1. K3Au5In (Imma): r2SCAN theoretical VBM–CBM gap 0.00 eV